* reaction AlHBr₂(g) + e⁻ → AlHBr⁺(g) + Br(g) + 2e⁻: CCSD(T)//ωB97X-D3(BJ) (remark: not checked against measurements) 0 K thermochemical threshold energy 11.61 eV
* gas-phase dissociative electron attachment e⁻ + n-C3F7OCH3 → C2F5 + CH3OCF2⁻ (rearranged), parent molecule: heptafluoropropyl methyl ether: B2GP-PLYP-D3(BJ)//ωB97X-D3(BJ) (remark: not checked against measurements) 0 K thermochemical threshold energy -0.09 eV